cubic Ni3Mn (space group Pm-3m) by DFT-LDA -> unit-cell parameter a 3.456 Å, theoretical density 9.291 g/cm3, mean nearest-neighbour (NN) spacing 2.444 Å, shortest bond length from Ni to its first coordination sphere 2.444 Å, first-shell Ni bond distance (max.) 2.444 Å [measured: a = 3.593 Å (L1_2)]
Bi2CdS4 (space group I-42d), at 2 GPa by PET-OMat-S (machine-learned potential) -> average volume per atom 25.8 Å³ per atom
chalcopyrite lithium indium telluride (space group I-42d), +4.5% biaxial strain in the (001) plane by GGA-PBE (remark: without LO-TO splitting) -> highest phonon wavenumber at q = 0 (without LO–TO splitting) 266 cm⁻¹
tetragonal Ag3TaTi2 (space group P4/mmm) by DFT-LDA -> average volume per atom 16.0 Å³ per atom